Relaxed structures from a DFT study of Co on Pt's site at the 1/2⟨110⟩ 60° dislocation in Pt (Fm-3m)

They can include metastable forms and reference structures, such as a clean host or a free molecule. Learned potentials proposed many of the starting structures, and made any amorphous part.

The defect in the dipole's cell (CoPt629, net moment 4.2 μB), relaxed in PBEsol with the first 423 atoms held:
630
Lattice="42.2779 0 -0.6929 1.1936 27.1104 0.6847 0 0 8.3149" pbc="T T T"
Pt 40.86 10.074 -0.264
Pt 42.398 12.442 -0.335
Pt 39.259 14.587 -0.259
Pt 14.929 1.365 -0.198
Pt 39.349 7.726 -0.17
Pt 36.134 9.88 -0.16
Pt 37.696 12.225 -0.211
Pt 41.211 3.319 -0.053
Pt 37.839 5.403 -0.083
Pt 34.557 14.402 -0.139
Pt 34.724 0.798 -0.013
Pt 39.685 1.034 0.012
Pt 36.293 3.096 -0.031
Pt 32.961 19.008 -0.016
Pt 28.44 18.987 0.079
Pt 30.981 21.285 0.077
Pt 6.497 8.136 0.16
Pt 23.827 19.183 0.162
Pt 19.104 19.406 0.208
Pt 25.807 21.382 0.175
Pt 20.867 21.591 0.25
Pt 27.601 23.53 0.167
Pt 3.283 10.302 0.276
Pt 32.673 23.462 0.268
Pt 22.611 23.738 0.27
Pt 1.832 7.935 0.397
Pt 3.902 3.552 0.641
Pt 0.425 5.613 0.55
Pt 34.325 25.638 0.584
Pt 2.385 1.282 0.67
Pt 5.384 5.79 0.67
Pt 7.409 1.505 0.841
Pt 36.349 21.351 0.757
Pt 37.831 23.591 0.782
Pt 42.799 23.824 0.782
Pt 39.347 25.862 0.753
Pt 41.306 21.53 0.872
Pt 39.896 19.208 1.022
Pt 40.049 12.33 1.115
Pt 41.607 14.702 1.062
Pt 38.444 16.842 1.143
Pt 12.444 1.446 1.191
Pt 9.064 3.68 1.159
Pt 41.734 7.829 1.162
Pt 38.498 9.97 1.181
Pt 35.341 12.139 1.224
Pt 36.91 14.479 1.191
Pt 14.135 3.605 1.255
Pt 40.266 5.507 1.277
Pt 10.762 5.854 1.346
Pt 36.963 7.631 1.253
Pt 13.284 8.148 1.343
Pt 33.757 16.672 1.294
Pt 35.228 19.006 1.259
Pt 37.2 0.908 1.405
Pt 42.171 1.156 1.377
Pt 38.747 3.204 1.353
Pt 8.763 8.133 1.436
Pt 30.706 18.963 1.42
Pt 2.049 26.11 1.411
Pt 7.009 26.345 1.436
Pt 10.299 10.499 1.458
Pt 11.866 12.784 1.473
Pt 13.451 15.044 1.499
Pt 8.742 15.061 1.545
Pt 15.062 17.283 1.539
Pt 10.327 17.362 1.539
Pt 26.149 19.072 1.509
Pt 7.154 19.589 1.536
Pt 28.346 21.308 1.51
Pt 3.893 21.74 1.505
Pt 8.726 21.892 1.52
Pt 30.121 23.47 1.534
Pt 5.439 24.047 1.453
Pt 5.625 10.413 1.583
Pt 7.17 12.741 1.56
Pt 4.032 14.919 1.631
Pt 5.595 17.263 1.58
Pt 21.477 19.298 1.577
Pt 2.381 19.417 1.591
Pt 16.719 19.502 1.596
Pt 11.931 19.631 1.558
Pt 33.658 21.317 1.557
Pt 23.322 21.483 1.603
Pt 13.566 21.857 1.617
Pt 25.098 23.625 1.606
Pt 10.327 24.161 1.561
Pt 4.186 8.041 1.68
Pt 0.937 10.184 1.742
Pt 2.468 12.557 1.679
Pt 0.869 17.07 1.684
Pt 18.426 21.693 1.653
Pt 20.14 23.853 1.695
Pt 15.229 24.049 1.711
Pt 11.971 26.372 1.709
Pt 16.908 26.219 1.792
Pt 2.878 5.714 1.933
Pt 1.406 3.435 2.005
Pt 35.275 23.471 2.022
Pt 4.893 1.414 2.082
Pt 36.84 25.73 2.113
Pt 41.839 25.987 2.124
Pt 6.46 3.672 2.175
Pt 40.326 23.708 2.189
Pt 42.273 19.314 2.337
Pt 38.853 21.428 2.261
Pt 42.398 12.442 2.437
Pt 40.791 16.959 2.449
Pt 9.943 1.492 2.474
Pt 40.859 10.074 2.507
Pt 39.259 14.587 2.513
Pt 37.541 19.102 2.509
Pt 14.929 1.365 2.573
Pt 8.079 5.824 2.644
Pt 39.349 7.726 2.602
Pt 36.134 9.88 2.612
Pt 37.696 12.225 2.561
Pt 34.557 14.402 2.632
Pt 36.102 16.73 2.608
Pt 36.293 3.096 2.741
Pt 41.211 3.319 2.719
Pt 11.615 3.668 2.662
Pt 37.839 5.403 2.688
Pt 13.394 5.828 2.683
Pt 34.724 0.798 2.759
Pt 39.685 1.034 2.783
Pt 11.017 8.177 2.773
Pt 12.629 10.482 2.798
Pt 14.214 12.732 2.826
Pt 32.961 19.008 2.756
Pt 30.98 21.285 2.848
Pt 2.986 23.939 2.84
Pt 4.534 26.236 2.789
Pt 6.497 8.136 2.932
Pt 7.97 10.47 2.898
Pt 9.519 12.784 2.899
Pt 15.803 14.967 2.87
Pt 11.096 15.078 2.904
Pt 17.423 17.193 2.923
Pt 7.96 17.331 2.938
Pt 12.695 17.344 2.923
Pt 28.44 18.987 2.851
Pt 23.827 19.183 2.934
Pt 4.767 19.512 2.939
Pt 9.541 19.634 2.925
Pt 25.807 21.382 2.947
Pt 1.466 21.637 2.916
Pt 6.312 21.83 2.886
Pt 11.142 21.902 2.95
Pt 27.601 23.53 2.939
Pt 7.883 24.131 2.87
Pt 9.486 26.403 2.935
Pt 3.283 10.302 3.048
Pt 4.817 12.664 3.001
Pt 6.387 15.004 2.968
Pt 3.231 17.173 3.01
Pt 19.104 19.406 2.98
Pt 14.325 19.58 2.967
Pt 20.867 21.591 3.021
Pt 15.994 21.783 3.035
Pt 32.672 23.462 3.04
Pt 22.611 23.738 3.042
Pt 12.779 24.121 3.044
Pt 1.679 14.814 3.077
Pt 17.681 23.958 3.103
Pt 1.832 7.935 3.169
Pt 14.443 26.308 3.173
Pt 0.425 5.613 3.322
Pt 2.385 1.282 3.441
Pt 3.902 3.552 3.412
Pt 5.385 5.79 3.442
Pt 34.325 25.638 3.356
Pt 36.348 21.351 3.529
Pt 39.347 25.862 3.524
Pt 7.409 1.505 3.613
Pt 41.306 21.53 3.643
Pt 37.831 23.591 3.554
Pt 42.799 23.824 3.553
Pt 41.607 14.702 3.833
Pt 39.896 19.208 3.794
Pt 9.064 3.68 3.931
Pt 41.734 7.829 3.933
Pt 40.049 12.33 3.886
Pt 38.444 16.842 3.915
Pt 12.444 1.446 3.963
Pt 14.135 3.605 4.027
Pt 40.266 5.507 4.048
Pt 36.963 7.631 4.025
Pt 38.498 9.97 3.953
Pt 35.341 12.139 3.996
Pt 36.91 14.479 3.962
Pt 35.228 19.006 4.031
Pt 42.171 1.156 4.149
Pt 38.747 3.204 4.125
Pt 10.763 5.854 4.118
Pt 13.284 8.148 4.114
Pt 33.757 16.672 4.065
Pt 37.2 0.908 4.177
Pt 8.763 8.133 4.208
Pt 10.299 10.499 4.23
Pt 11.866 12.784 4.245
Pt 30.706 18.963 4.192
Pt 5.439 24.047 4.225
Pt 2.049 26.11 4.182
Pt 7.009 26.345 4.208
Pt 7.17 12.741 4.331
Pt 13.451 15.044 4.271
Pt 8.742 15.061 4.316
Pt 15.062 17.283 4.311
Pt 10.327 17.362 4.311
Pt 26.149 19.072 4.281
Pt 21.477 19.298 4.349
Pt 7.153 19.589 4.308
Pt 11.931 19.631 4.33
Pt 28.345 21.308 4.282
Pt 33.657 21.317 4.329
Pt 3.893 21.74 4.277
Pt 8.726 21.892 4.292
Pt 30.12 23.47 4.306
Pt 10.327 24.161 4.332
Pt 5.625 10.413 4.355
Pt 2.468 12.557 4.45
Pt 4.032 14.919 4.403
Pt 5.595 17.263 4.352
Pt 2.381 19.417 4.362
Pt 16.719 19.502 4.367
Pt 23.322 21.483 4.375
Pt 18.426 21.693 4.425
Pt 13.566 21.857 4.389
Pt 25.097 23.625 4.377
Pt 4.186 8.041 4.452
Pt 0.937 10.184 4.514
Pt 0.869 17.07 4.456
Pt 20.14 23.853 4.467
Pt 15.229 24.049 4.482
Pt 11.971 26.372 4.48
Pt 16.908 26.219 4.564
Pt 2.878 5.714 4.705
Pt 1.406 3.435 4.777
Pt 35.275 23.471 4.794
Pt 4.894 1.414 4.854
Pt 6.46 3.672 4.947
Pt 36.84 25.729 4.884
Pt 41.839 25.987 4.895
Pt 38.853 21.428 5.033
Pt 40.325 23.708 4.96
Pt 42.273 19.314 5.109
Pt 9.943 1.492 5.246
Pt 42.398 12.442 5.208
Pt 40.791 16.959 5.22
Pt 14.929 1.365 5.345
Pt 40.859 10.074 5.279
Pt 37.696 12.225 5.332
Pt 39.259 14.587 5.284
Pt 37.541 19.102 5.281
Pt 11.615 3.668 5.433
Pt 8.079 5.824 5.416
Pt 39.349 7.726 5.373
Pt 36.134 9.88 5.384
Pt 34.557 14.402 5.404
Pt 36.102 16.73 5.38
Pt 34.724 0.798 5.53
Pt 36.293 3.096 5.513
Pt 41.211 3.319 5.491
Pt 37.839 5.403 5.46
Pt 13.394 5.828 5.455
Pt 11.017 8.177 5.545
Pt 32.961 19.008 5.528
Pt 39.685 1.034 5.555
Pt 12.629 10.482 5.569
Pt 14.214 12.732 5.597
Pt 15.803 14.967 5.641
Pt 28.44 18.987 5.622
Pt 30.98 21.285 5.62
Pt 2.986 23.939 5.612
Pt 7.883 24.131 5.642
Pt 4.534 26.236 5.56
Pt 6.497 8.136 5.703
Pt 7.97 10.47 5.67
Pt 9.519 12.784 5.67
Pt 6.387 15.004 5.739
Pt 11.096 15.078 5.675
Pt 17.423 17.193 5.695
Pt 7.96 17.331 5.71
Pt 12.695 17.344 5.695
Pt 23.827 19.183 5.705
Pt 4.767 19.512 5.711
Pt 9.541 19.634 5.697
Pt 14.325 19.58 5.739
Pt 25.806 21.382 5.718
Pt 1.465 21.637 5.688
Pt 6.312 21.83 5.658
Pt 11.142 21.902 5.722
Pt 27.6 23.529 5.711
Pt 9.486 26.403 5.706
Pt 3.283 10.302 5.819
Pt 4.817 12.664 5.772
Pt 1.679 14.814 5.848
Pt 3.231 17.173 5.782
Pt 19.104 19.406 5.751
Pt 20.867 21.591 5.793
Pt 15.994 21.783 5.807
Pt 32.672 23.462 5.812
Pt 22.61 23.738 5.813
Pt 12.779 24.121 5.815
Pt 1.832 7.935 5.94
Pt 17.68 23.958 5.875
Pt 14.443 26.308 5.944
Pt 0.425 5.613 6.093
Pt 34.325 25.638 6.127
Pt 2.385 1.282 6.213
Pt 3.902 3.552 6.184
Pt 5.385 5.79 6.213
Pt 36.348 21.351 6.3
Pt 37.831 23.591 6.326
Pt 42.799 23.824 6.325
Pt 39.347 25.862 6.296
Pt 7.409 1.505 6.384
Pt 41.306 21.53 6.415
Pt 41.607 14.702 6.605
Pt 39.896 19.208 6.565
Pt 12.444 1.446 6.735
Pt 9.064 3.68 6.702
Pt 41.734 7.829 6.705
Pt 38.498 9.97 6.725
Pt 40.049 12.33 6.658
Pt 36.91 14.479 6.734
Pt 38.444 16.842 6.686
Pt 14.135 3.605 6.798
Pt 40.266 5.507 6.82
Pt 36.963 7.631 6.797
Pt 35.341 12.139 6.768
Pt 33.757 16.672 6.837
Pt 35.228 19.006 6.802
Pt 37.2 0.908 6.948
Pt 42.171 1.156 6.921
Pt 38.747 3.204 6.897
Pt 10.762 5.854 6.889
Pt 13.284 8.148 6.886
Pt 8.763 8.133 6.98
Pt 10.299 10.499 7.002
Pt 11.866 12.784 7.017
Pt 13.451 15.044 7.042
Pt 30.706 18.962 6.963
Pt 3.893 21.74 7.048
Pt 5.439 24.047 6.996
Pt 2.049 26.11 6.954
Pt 7.009 26.345 6.979
Pt 5.625 10.413 7.126
Pt 7.17 12.741 7.103
Pt 8.742 15.061 7.088
Pt 5.595 17.263 7.123
Pt 15.062 17.283 7.083
Pt 10.327 17.362 7.083
Pt 26.149 19.072 7.053
Pt 21.477 19.298 7.12
Pt 2.381 19.417 7.134
Pt 16.719 19.502 7.139
Pt 7.153 19.589 7.08
Pt 11.931 19.631 7.101
Pt 28.345 21.308 7.054
Pt 33.657 21.317 7.101
Pt 23.322 21.483 7.147
Pt 8.726 21.892 7.063
Pt 30.12 23.47 7.078
Pt 25.097 23.625 7.149
Pt 10.327 24.161 7.104
Pt 4.186 8.041 7.224
Pt 2.468 12.557 7.222
Pt 4.032 14.919 7.174
Pt 0.869 17.07 7.227
Pt 18.426 21.693 7.196
Pt 13.566 21.857 7.16
Pt 20.14 23.853 7.239
Pt 0.937 10.184 7.286
Pt 15.229 24.049 7.254
Pt 16.908 26.219 7.336
Pt 11.971 26.372 7.252
Pt 1.406 3.435 7.549
Pt 2.878 5.714 7.477
Pt 4.893 1.414 7.625
Pt 35.275 23.471 7.566
Pt 6.46 3.672 7.718
Pt 40.325 23.708 7.732
Pt 36.84 25.729 7.656
Pt 41.839 25.987 7.667
Pt 38.853 21.428 7.804
Pt 42.273 19.314 7.88
Pt 9.943 1.492 8.018
Pt 40.791 16.959 7.992
Pt 37.541 19.102 8.053
Pt 11.615 3.668 8.205
Pt 8.079 5.824 8.187
Pt 13.393 5.828 8.227
Pt 36.102 16.73 8.152
Pt 11.017 8.177 8.317
Pt 12.629 10.482 8.341
Pt 4.533 26.236 8.332
Pt 7.97 10.47 8.442
Pt 14.214 12.732 8.369
Pt 9.519 12.784 8.442
Pt 15.803 14.967 8.413
Pt 11.096 15.078 8.447
Pt 6.312 21.83 8.429
Pt 2.986 23.939 8.384
Pt 7.883 24.131 8.414
Pt 4.817 12.664 8.544
Pt 6.387 15.004 8.511
Pt 17.423 17.193 8.467
Pt 7.96 17.331 8.482
Pt 12.695 17.344 8.467
Pt 4.767 19.512 8.483
Pt 9.541 19.634 8.468
Pt 14.325 19.58 8.511
Pt 1.465 21.637 8.46
Pt 11.142 21.902 8.493
Pt 9.485 26.403 8.478
Pt 1.679 14.814 8.62
Pt 3.231 17.173 8.554
Pt 15.994 21.783 8.578
Pt 17.68 23.958 8.647
Pt 12.779 24.121 8.587
Pt 14.443 26.308 8.716
Pt 24.829 0.918 -0.367
Pt 29.758 0.77 -0.284
Pt 19.889 1.142 -0.292
Pt 26.501 3.093 -0.283
Pt 21.598 3.283 -0.269
Pt 28.149 5.294 -0.187
Pt 23.309 5.446 -0.224
Pt 31.399 2.983 -0.138
Pt 33.001 5.251 -0.096
Pt 29.793 7.509 -0.136
Pt 25.009 7.637 -0.13
Pt 34.576 7.553 -0.113
Pt 31.399 9.776 -0.117
Pt 26.666 9.852 -0.122
Pt 28.277 12.091 -0.08
Pt 32.985 12.079 -0.123
Pt 23.58 12.263 -0.051
Pt 29.86 14.353 -0.053
Pt 25.168 14.489 0.009
Pt 31.427 16.641 -0.038
Pt 20.492 14.738 0.059
Pt 26.767 16.723 0.053
Pt 22.112 16.962 0.12
Pt 29.291 25.692 0.233
Pt 24.327 25.876 0.279
Pt 19.377 26.113 0.375
Pt 27.288 0.833 1.026
Pt 22.365 1.026 1.049
Pt 17.411 1.26 1.143
Pt 24.059 3.191 1.099
Pt 28.946 3.023 1.152
Pt 19.132 3.398 1.153
Pt 30.583 5.241 1.244
Pt 25.726 5.39 1.188
Pt 20.887 5.55 1.178
Pt 15.934 5.752 1.247
Pt 27.364 7.561 1.246
Pt 22.661 7.727 1.233
Pt 32.245 0.741 1.261
Pt 33.846 3.012 1.325
Pt 35.418 5.312 1.308
Pt 32.184 7.507 1.271
Pt 17.905 7.949 1.261
Pt 29.022 9.787 1.271
Pt 33.766 9.81 1.255
Pt 24.314 9.896 1.282
Pt 19.62 10.166 1.297
Pt 25.923 12.143 1.321
Pt 30.629 12.059 1.289
Pt 32.208 14.356 1.293
Pt 14.96 10.407 1.368
Pt 21.24 12.387 1.355
Pt 16.56 12.636 1.409
Pt 27.511 14.394 1.366
Pt 22.831 14.607 1.422
Pt 29.095 16.653 1.395
Pt 18.151 14.86 1.466
Pt 24.441 16.833 1.476
Pt 19.773 17.083 1.526
Pt 26.806 25.772 1.622
Pt 31.791 25.65 1.723
Pt 21.851 25.994 1.715
Pt 24.828 0.925 2.406
Pt 29.758 0.77 2.488
Pt 19.887 1.139 2.479
Pt 26.498 3.106 2.491
Pt 21.601 3.282 2.502
Pt 23.34 5.475 2.548
Pt 31.399 2.983 2.635
Pt 16.643 3.51 2.587
Pt 28.16 5.283 2.58
Pt 18.426 5.653 2.591
Pt 29.782 7.506 2.636
Co 25.013 7.633 2.602
Pt 20.269 7.837 2.617
Pt 26.642 9.81 2.649
Pt 32.984 12.079 2.648
Pt 33.001 5.251 2.675
Pt 34.574 7.553 2.657
Pt 15.578 8.06 2.684
Pt 31.394 9.774 2.654
Pt 21.957 10.045 2.662
Pt 17.288 10.293 2.716
Pt 28.276 12.086 2.692
Pt 23.581 12.249 2.72
Pt 29.861 14.354 2.718
Pt 31.427 16.641 2.734
Pt 18.902 12.514 2.767
Pt 25.168 14.48 2.779
Pt 20.493 14.737 2.831
Pt 26.766 16.72 2.824
Pt 22.112 16.96 2.891
Pt 29.29 25.693 3.004
Pt 24.328 25.877 3.051
Pt 19.376 26.113 3.147
Pt 27.288 0.834 3.795
Pt 22.363 1.025 3.82
Pt 17.41 1.26 3.916
Pt 28.947 3.022 3.927
Pt 24.056 3.19 3.869
Pt 19.131 3.397 3.924
Pt 25.723 5.39 3.919
Pt 20.887 5.549 3.945
Pt 32.245 0.741 4.033
Pt 30.583 5.241 4.019
Pt 15.934 5.751 4.018
Pt 32.184 7.506 4.04
Pt 27.367 7.556 3.979
Pt 22.665 7.724 3.966
Pt 17.905 7.948 4.03
Pt 29.021 9.785 4.038
Pt 33.766 9.81 4.026
Pt 24.316 9.902 4.017
Pt 33.846 3.012 4.096
Pt 35.418 5.312 4.08
Pt 19.62 10.166 4.072
Pt 14.96 10.407 4.14
Pt 25.924 12.146 4.088
Pt 30.629 12.058 4.06
Pt 21.241 12.386 4.129
Pt 27.511 14.395 4.137
Pt 32.209 14.356 4.065
Pt 16.561 12.636 4.181
Pt 22.831 14.607 4.191
Pt 18.151 14.86 4.237
Pt 29.095 16.653 4.166
Pt 24.441 16.833 4.246
Pt 19.773 17.083 4.297
Pt 26.805 25.772 4.392
Pt 31.79 25.65 4.494
Pt 21.85 25.994 4.487
Pt 24.828 0.919 5.177
Pt 29.759 0.77 5.259
Pt 19.888 1.141 5.25
Pt 26.501 3.094 5.264
Pt 21.597 3.281 5.274
Pt 28.148 5.294 5.348
Pt 23.308 5.443 5.32
Pt 25.013 7.631 5.328
Pt 31.399 2.983 5.407
Pt 16.641 3.509 5.359
Pt 33.002 5.251 5.447
Pt 18.418 5.651 5.362
Pt 29.793 7.509 5.41
Pt 34.576 7.553 5.429
Pt 20.258 7.834 5.389
Pt 26.666 9.849 5.422
Pt 31.399 9.776 5.424
Pt 21.968 10.037 5.43
Pt 32.985 12.079 5.419
Pt 15.577 8.06 5.455
Pt 17.288 10.293 5.487
Pt 28.276 12.09 5.463
Pt 23.58 12.263 5.493
Pt 18.902 12.516 5.539
Pt 29.86 14.352 5.489
Pt 31.427 16.64 5.505
Pt 25.168 14.49 5.551
Pt 20.493 14.738 5.602
Pt 26.766 16.724 5.595
Pt 22.112 16.961 5.662
Pt 29.29 25.691 5.775
Pt 24.327 25.876 5.822
Pt 19.376 26.112 5.919
Pt 27.292 0.825 6.567
Pt 22.362 1.023 6.592
Pt 24.056 3.178 6.642
Pt 17.41 1.26 6.687
Pt 28.945 3.027 6.697
Pt 19.126 3.396 6.696
Pt 25.726 5.368 6.712
Pt 20.869 5.545 6.72
Pt 32.245 0.741 6.804
Pt 30.581 5.242 6.789
Pt 15.93 5.751 6.79
Pt 32.192 7.507 6.813
Pt 27.388 7.564 6.772
Pt 22.641 7.723 6.757
Pt 17.898 7.948 6.803
Pt 29.033 9.792 6.812
Pt 33.768 9.811 6.798
Pt 24.314 9.927 6.806
Pt 19.623 10.167 6.842
Pt 30.631 12.06 6.832
Pt 32.208 14.356 6.836
Pt 33.846 3.012 6.868
Pt 35.417 5.312 6.852
Pt 14.96 10.407 6.911
Pt 25.923 12.164 6.862
Pt 21.242 12.387 6.899
Pt 27.512 14.401 6.909
Pt 29.096 16.654 6.938
Pt 16.56 12.636 6.953
Pt 22.829 14.616 6.965
Pt 18.151 14.86 7.009
Pt 24.441 16.838 7.019
Pt 19.773 17.083 7.069
Pt 26.805 25.769 7.164
Pt 31.79 25.65 7.266
Pt 21.85 25.994 7.259
Pt 16.641 3.51 8.131
Pt 18.418 5.652 8.136
Pt 20.257 7.835 8.158
Pt 15.577 8.06 8.228
Pt 21.967 10.038 8.209
Pt 17.288 10.293 8.259
Pt 18.902 12.515 8.309

The defect in the perfect supercell (CoPt242, net moment 4.2 μB), relaxed in PBEsol with the first 39 atoms held:
243
Lattice="21.6026 0 1.3858 12.0015 20.3671 1.3858 0 0 8.3149" pbc="T T T"
Pt 7.201 6.789 1.386
Pt 8.801 9.052 1.386
Pt 8.001 4.526 2.772
Pt 9.601 6.789 2.772
Pt 6.401 9.052 2.772
Pt 11.201 9.052 2.772
Pt 17.602 11.315 2.772
Pt 22.403 11.315 2.772
Pt 19.202 13.578 2.772
Pt 20.803 15.841 2.772
Pt 7.201 6.789 4.157
Pt 8.801 9.052 4.157
Pt 20.002 11.315 4.157
Pt 24.803 11.315 4.157
Pt 21.603 13.578 4.157
Pt 8.001 4.526 5.543
Pt 9.601 6.789 5.543
Pt 6.401 9.052 5.543
Pt 11.201 9.052 5.543
Pt 17.602 11.315 5.543
Pt 22.403 11.315 5.543
Pt 19.202 13.578 5.543
Pt 20.803 15.841 5.543
Pt 7.201 6.789 6.929
Pt 8.801 9.052 6.929
Pt 20.002 11.315 6.929
Pt 24.803 11.315 6.929
Pt 21.603 13.578 6.929
Pt 8.001 4.526 8.315
Pt 9.601 6.789 8.315
Pt 6.401 9.052 8.315
Pt 11.201 9.052 8.315
Pt 17.602 11.315 8.315
Pt 22.403 11.315 8.315
Pt 19.202 13.578 8.315
Pt 20.803 15.841 8.315
Pt 20.002 11.315 9.701
Pt 24.803 11.315 9.701
Pt 21.603 13.578 9.701
Pt 2.394 -0.001 1.387
Pt 7.202 0 1.386
Pt 12.007 0.001 1.385
Pt 16.842 0 1.369
Pt 18.416 2.225 1.367
Pt 3.996 2.26 1.385
Pt 8.802 2.264 1.386
Pt 13.607 2.26 1.388
Pt 5.599 4.524 1.385
Pt 10.403 4.526 1.386
Pt 15.206 4.523 1.387
Pt 12.003 6.788 1.386
Pt 16.804 6.784 1.385
Pt 13.601 9.052 1.386
Pt 10.401 11.319 1.386
Pt 15.202 11.315 1.386
Pt 12 13.583 1.386
Pt 13.598 15.845 1.389
Pt 19.203 0 2.73
Pt 4.804 0 2.772
Pt 9.602 0 2.771
Pt 14.409 0 2.774
Pt 1.599 2.26 2.772
Pt 6.401 2.263 2.772
Pt 11.204 2.262 2.772
Pt 16.017 2.252 2.769
Pt 20.802 2.261 2.772
Pt 3.2 4.524 2.772
Pt 12.806 4.523 2.773
Pt 17.605 4.52 2.773
Pt 22.402 4.524 2.772
Pt 4.8 6.787 2.772
Pt 14.403 6.787 2.772
Pt 19.202 6.784 2.771
Pt 24.002 6.787 2.771
Pt 20.802 9.05 2.771
Pt 16.002 9.052 2.771
Pt 25.603 9.051 2.772
Pt 8.002 11.318 2.772
Pt 12.801 11.315 2.772
Pt 27.204 11.315 2.772
Pt 9.602 13.583 2.772
Pt 14.4 13.58 2.772
Pt 24.004 13.58 2.772
Pt 28.806 13.583 2.772
Pt 11.199 15.847 2.774
Pt 15.998 15.844 2.773
Pt 25.608 15.845 2.771
Pt 30.406 15.859 2.771
Pt 12.786 18.115 2.769
Pt 17.601 18.105 2.772
Pt 22.407 18.105 2.772
Pt 27.22 18.112 2.77
Pt 31.991 18.141 2.754
Pt 2.393 0 4.157
Pt 7.2 -0.001 4.159
Pt 11.999 0 4.158
Pt 21.585 0.005 4.158
Pt 18.414 2.249 4.158
Pt 3.996 2.26 4.159
Pt 8.802 2.263 4.158
Pt 13.609 2.259 4.158
Pt 5.599 4.524 4.158
Pt 10.403 4.525 4.158
Pt 15.208 4.519 4.158
Pt 20.001 4.524 4.158
Pt 12.003 6.787 4.157
Pt 16.801 6.792 4.157
Pt 21.601 6.788 4.157
Pt 13.602 9.051 4.158
Pt 18.403 9.052 4.157
Pt 23.202 9.051 4.158
Pt 10.4 11.315 4.158
Pt 15.201 11.316 4.158
Pt 12.002 13.575 4.159
Pt 16.801 13.58 4.158
Pt 26.404 13.579 4.157
Pt 13.595 15.848 4.159
Pt 18.401 15.842 4.158
Pt 23.205 15.843 4.157
Pt 28.005 15.843 4.158
Pt 15.194 18.108 4.158
Pt 20.002 18.104 4.157
Pt 24.808 18.107 4.157
Pt 29.605 18.106 4.158
Pt 4.795 -0.001 5.545
Pt 9.6 0 5.544
Pt 14.408 0 5.543
Pt 1.584 2.255 5.546
Pt 6.397 2.261 5.544
Pt 11.203 2.262 5.544
Pt 16.017 2.252 5.548
Pt 20.801 2.261 5.544
Pt 3.196 4.521 5.544
Pt 12.805 4.523 5.543
Pt 17.604 4.52 5.542
Pt 22.401 4.524 5.544
Pt 4.8 6.787 5.543
Pt 14.403 6.787 5.544
Pt 19.201 6.784 5.544
Pt 24.002 6.787 5.544
Pt 20.802 9.05 5.544
Pt 16.002 9.052 5.544
Pt 25.603 9.051 5.543
Pt 8.001 11.317 5.544
Pt 12.801 11.315 5.544
Pt 27.204 11.316 5.543
Pt 9.602 13.583 5.545
Pt 14.4 13.58 5.544
Pt 24.004 13.579 5.543
Pt 28.804 13.579 5.544
Pt 11.199 15.847 5.544
Pt 15.998 15.844 5.543
Pt 25.604 15.843 5.544
Pt 30.405 15.843 5.545
Pt 12.786 18.115 5.548
Pt 17.599 18.105 5.544
Pt 22.403 18.104 5.544
Pt 27.205 18.107 5.544
Pt 31.992 18.118 5.545
Pt 28.821 20.362 5.545
Pt 19.202 0 5.587
Pt 7.199 -0.001 6.93
Pt 12.006 0.001 6.931
Pt 16.843 0 6.95
Pt 21.563 0 6.948
Pt 18.415 2.226 6.949
Pt 3.99 2.258 6.93
Pt 8.8 2.263 6.929
Pt 13.606 2.261 6.928
Pt 5.598 4.523 6.929
Pt 10.403 4.525 6.929
Pt 15.206 4.522 6.928
Pt 20 4.508 6.931
Pt 12.002 6.788 6.929
Pt 16.804 6.784 6.93
Pt 21.6 6.784 6.93
Pt 18.402 9.048 6.93
Pt 13.601 9.052 6.929
Pt 23.201 9.051 6.929
Pt 10.401 11.319 6.93
Pt 15.202 11.315 6.929
Pt 12 13.583 6.931
Pt 16.8 13.579 6.929
Pt 26.404 13.579 6.93
Pt 13.597 15.844 6.929
Pt 18.4 15.841 6.929
Pt 23.205 15.843 6.93
Pt 28.004 15.843 6.93
Pt 15.197 18.106 6.928
Pt 20.002 18.103 6.93
Pt 24.807 18.107 6.93
Pt 29.605 18.106 6.93
Pt 4.796 -0.001 8.315
Pt 9.603 0 8.315
Pt 14.421 0.003 8.316
Co 19.203 0 8.316
Pt 20.774 2.223 8.316
Pt 1.584 2.254 8.313
Pt 6.397 2.261 8.315
Pt 11.203 2.263 8.316
Pt 16.006 2.26 8.316
Pt 3.196 4.521 8.315
Pt 12.806 4.524 8.315
Pt 17.606 4.508 8.315
Pt 22.399 4.521 8.315
Pt 4.801 6.787 8.315
Pt 14.403 6.788 8.315
Pt 19.202 6.777 8.315
Pt 24.003 6.789 8.315
Pt 20.801 9.049 8.315
Pt 16.002 9.05 8.315
Pt 25.603 9.051 8.315
Pt 8.002 11.319 8.315
Pt 12.801 11.317 8.316
Pt 27.204 11.315 8.315
Pt 9.601 13.59 8.316
Pt 14.4 13.579 8.316
Pt 24.003 13.58 8.315
Pt 28.805 13.583 8.316
Pt 15.998 15.843 8.315
Pt 25.607 15.845 8.316
Pt 11.198 15.86 8.316
Pt 30.405 15.859 8.318
Pt 12.798 18.107 8.316
Pt 17.6 18.104 8.315
Pt 22.406 18.105 8.316
Pt 27.22 18.113 8.318
Pt 31.991 18.142 8.336
Pt 14.383 20.364 8.316
Pt 21.562 0 9.682
Pt 20.001 4.508 9.699
Pt 21.601 6.784 9.7
Pt 18.402 9.049 9.7
Pt 23.202 9.052 9.701
Pt 16.801 13.579 9.701
Pt 26.403 13.577 9.701
Pt 18.401 15.842 9.701
Pt 23.206 15.844 9.701
Pt 28.007 15.846 9.701
Pt 15.198 18.106 9.703
Pt 20.004 18.104 9.701
Pt 24.814 18.109 9.701
Pt 29.632 18.144 9.702
